Calculated properties

tetragonal Ba2SnZrO6 (space group P4/mmm) by SCAN -> me* 0.32 mₑ
tetragonal calcium titanium oxide (space group P4mm), cell parameters taken from PbTiO3 by DFT (PBE) -> static dielectric constant κ 20.1 [experiment: unstrained CaTiO3 (perovskite, Pnma): static permittivity = 165 (298 K)]
trigonal CoPt2Ni2Si4 (space group P3m1) by DFT (r2SCAN) (remark: doubtful: it includes the strain energy of another functional's geometry) -> formation energy from the elements -0.30 eV/atom
monoclinic ordered AlP0.5As0.25Sb0.25 (space group Cm) by GFN1-xTB (tight binding) -> lowest q = 0 optical phonon frequency ν_opt (minus sign if imaginary) 14.79 cm-1